Calculations on an atomically thin sheet of NbMo₂SSe₅ (Cm, No. 8) (2 layers) with DFT (LDA) yield a DOS within ~0.2 eV of E_F of 0.411 states/eV per atom. Calculations on a (11-20)-oriented surface of HfTiInN (P-3m1, No. 164) (7.9 Å film) with DFT-HSE06 (remark: doubtful) yield a DOS within ~0.2 eV of E_F of 0.408 states/eV per atom. Calculations on Z-phase TaCrN (P4/nmm) with DFT-HSE06 yield a DOS within ~0.2 eV of E_F of 0.252 states/eV per atom. With DFT-HSE06, we obtain for a (101)-oriented surface of NbRh (P4/mmm, No. 123) (6.8 Å film) a DOS within ~0.2 eV of E_F of 0.743 states/eV per atom. Calculations on a (11-20)-oriented surface of CuZnOS (P3m1, No. 156) (10.0 Å film) with PBEsol+U yield a DOS within ~0.2 eV of E_F of 0.468 states/eV per atom. With DFT-PBEsol, we obtain for the (110) surface of HfZr3VN5 (I4mm) (4.5 Å film) (remark: not the ground state) a DOS within ~0.2 eV of E_F of 0.585 states/eV per atom, a spin polarisation near the Fermi level of 16.52 % and a maximum spin magnetic moment on a single atom of 0.608 μB. Calculations on Ta₂NbWC₄ (P4mm, No. 99) with DFT-PBEsol yield a DOS within ~0.2 eV of E_F of 0.351 states/eV per atom, a Voigt–Reuss–Hill shear modulus of 215.8 GPa, a Young's modulus E in the Hill approximation of 536.9 GPa, an elastic modulus C11 of 629.6 GPa, an elastic modulus C12 of 272.6 GPa and an elastic modulus C13 of 137.5 GPa. With DFT-r2SCAN, we obtain for a (100)-oriented surface of BaCaSb (P4/nmm, No. 129) (9.9 Å film) a DOS within ~0.2 eV of E_F of 0.980 states/eV per atom. With HSE12s, we obtain for the (100) surface of Mg2Ir2Al (Immm) (7.8 Å film) a DOS within ~0.2 eV of E_F of 0.365 states/eV per atom. Calculations on a (001)-oriented film of SrPtIn (about 14 Å thick (on the ordered crystal's own axes), with Cu for the outermost Pt) with HISS yield a DOS within ~0.2 eV of E_F of 0.447 states/eV per atom. Calculations on a (110)-oriented surface of W₂Mo₁₃ (P-1, No. 2) (8.4 Å film) with r²SCAN+SOC (remark: doubtful: a label or description may not fit the structure that was computed) yield a DOS within ~0.2 eV of E_F of 0.789 states/eV per atom. Calculations on a (001)-oriented surface of Ba₂NiO₄ (I4/mmm, No. 139) (19.3 Å film) with OFR2 yield a DOS within ~0.2 eV of E_F of 1.021 states/eV per atom. With r²SCAN+SOC, we obtain for a (010)-oriented surface of Sr₂Pt₂In (C2/c, No. 15) (5.9 Å film) a DOS within ~0.2 eV of E_F of 0.501 states/eV per atom. With HISS, we obtain for a (100)-oriented surface of YbCu₂Si₂ (I4/mmm, No. 139) (7.8 Å film) a DOS within ~0.2 eV of E_F of 0.271 states/eV per atom. With HSEsol+SOC, we obtain for the (110) surface of Sc3HfCu2 (P4/mmm) (4.5 Å film) a DOS within ~0.2 eV of E_F of 0.786 states/eV per atom. Calculations on FeCu₂Al₄ (I4/mmm, No. 139) with WC yield a DOS within ~0.2 eV of E_F of 0.470 states/eV per atom. Calculations on the (110) surface of Ir2AuZn3 (P4/mmm) (8.7 Å film) with WC yield a DOS within ~0.2 eV of E_F of 0.532 states/eV per atom. With DFT-HSE06, we obtain for a (010) film of Y2CuTe (about 11 Å thick (on the ordered crystal's own axes)) a DOS within ~0.2 eV of E_F of 0.471 states/eV per atom. With DFT-PBEsol, we obtain for a (010)-oriented surface of Pd₈AgZn₂ (Immm, No. 71) (10.3 Å film) a DOS within ~0.2 eV of E_F of 1.102 states/eV per atom. With DFT-PBEsol, we obtain for Mn₃Fe₅ (R-3m, No. 166) (remark: not the ground state; doubtful) a DOS within ~0.2 eV of E_F of 1.602 states/eV per atom. With DFT (LDA), we obtain for the (110) surface of NbNi2Al (P4/mmm) (17.6 Å film) a DOS within ~0.2 eV of E_F of 0.676 states/eV per atom. With r²SCAN+SOC, we obtain for a (101)-oriented surface of RhSn₂ (I4/mcm, No. 140) (10.6 Å film) a DOS within ~0.2 eV of E_F of 0.544 states/eV per atom. Calculations on a (001)-oriented surface of ZrPtGe (Pnma, No. 62) (15.3 Å film) with DFT-PBEsol yield a DOS within ~0.2 eV of E_F of 0.480 states/eV per atom. With DFT-r2SCAN, we obtain for a (110)-oriented surface of Ru₃PtGeSi₃ (P4mm, No. 99) (6.3 Å film) a DOS within ~0.2 eV of E_F of 0.398 states/eV per atom.